First-principles data

According to r2SCAN+rVV10, GaCl$_3$ adsorbed on a bare CoSi$_2$(111) slab with a Si-Co-Si surface trilayer (undissociated, 0.91 molecules/nm²) (remark: partly dissociated, with a bond stretched by over 18%; at best metastable, as a reacted form is lower in r2SCAN+rVV10) has a shortest Ga(adsorbate)-Co(surface) bond length of 2.30 Å, a shortest Cl(adsorbate)-Si(surface) bond length of 2.23 Å and a largest change in d(Ga–Cl) from the free to the adsorbed molecule of 0.406 Å.